Formula  Case  Method  Shortest W–F bond distance [Å]  Longest W–F bond distance [Å]  Shortest W–O(hydroxo) bond distance [Å]  Longest W–O(hydroxo) distance [Å]
WF3(OH)3²⁻ ion in water solution  geometry: octahedral, multiplicity: 3  B3LYP-D4/C-PCM with no outer waters  2.041  2.054  1.994  2.020